{"compound": "BaCu₄F₁₂", "space_group": "Im-3m", "method": "r²SCAN", "magnetic moment [μB per atom]": 0.00}
{"compound": "CaPt₂In₇", "space_group": "I4/mmm", "method": "r²SCAN", "resistivity times mean free path along worst axis [×10⁻¹⁶ Ω m²]": 20.3}
{"compound": "URu₂Zn", "space_group": "P4/mmm", "method": "r²SCAN", "field gradient Vzz (Ru) [×10²¹ V/m²]": -9.82, "field gradient's asymmetry (Ru)": 0.22, "quadrupole coupling size (Ru) [MHz]": 109, "highest NQR line (Ru) [MHz]": 32.5, "field gradient Vzz (Zn) [×10²¹ V/m²]": -0.23, "field gradient's asymmetry (Zn)": 0.00}
{"compound": "K₂Ag₂SnSe₄", "space_group": "P2/c", "method": "HSE06", "computed band gap [eV]": 1.79, "expt.": "K2Ag2SnSe4 (monoclinic): band gap = 1.8 eV (single crystal)"}
{"compound": "Ag5S", "space_group": "Cmmm", "method": "r²SCAN", "remark": "metallic, and in good metals electrons carry most of the heat", "bulk over shear modulus": 4.51, "longitudinal sound speed [km/s]": 3.68, "transverse sound speed [km/s]": 1.52, "mean sound speed [km/s]": 1.72, "Debye temperature [K]": 198, "minimum lattice thermal conductivity [W/(m K)]": 0.56}
{"compound": "alpha-ferrous sulphate", "method": "r2SCAN+U shifted to the HSE06 gap", "refractive index at 589 nm (along a)": 1.73, "refractive index at 589 nm (along b)": 1.72, "refractive index at 589 nm (along c)": 1.71}
{"compound": "MgMn2Fe2(PO4)4", "space_group": "Pm", "method": "r2SCAN+U", "mean Bader basin volume (Mg) [Å³]": 5.4, "mean Bader basin volume (Mn) [Å³]": 9.8, "mean Bader basin volume (Fe) [Å³]": 8.7, "mean Bader basin volume (P) [Å³]": 2.8, "mean Bader basin volume (O) [Å³]": 15.1}
{"compound": "Na₃AlCr₂S₆", "space_group": "C2/m", "method": "r²SCAN", "mean field temperature [K]": 85, "Curie Weiss temperature [K]": 84}
{"compound": "CuMoBr₆", "space_group": "R-3", "method": "r2SCAN+U+rVV10", "site moments (Cu) [μB]": -0.50, "site moments (Mo) [μB]": 2.04, "site moments (Br) [μB]": -0.15}
{"compound": "BaCa₂RuO₅", "space_group": "Immm", "method": "r²SCAN", "elastic constant (C44) [GPa]": 60.0, "elastic constant (C55) [GPa]": 72.2, "elastic constant (C66) [GPa]": 39.2}
{"compound": "La₂S₃ (lanthanum(III) sulfide)", "space_group": "R-3c", "method": "r2SCAN+rVV10 shifted to the HSE06 gap", "onset of direct absorption at 1 per μm [eV]": 3.70, "computed onset above band gap [eV]": 0.06, "onset of direct absorption at 10 per μm [eV]": 3.79, "direct absorption at 589 nm [per μm]": 0.00, "efficiency of an ideal solar cell 0.5 μm thick by direct absorption [%]": 0.5}
{"compound": "W₄Ir₅Ga", "space_group": "P4/mmm", "method": "r²SCAN", "electrons per atom (filled shells, Ga 4p)": 2.3, "band centre from the Fermi level (filled shells, Ga 4p) [eV]": -5.33}